Simulation summary

1. Al3Ni2Y3O12 [Ia-3d]: DFT (r2SCAN) formation energy -2.9 eV/atom
2. InCu6P3 [P4/mmm]: r2SCAN+rVV10 formation energy 0.1 eV/atom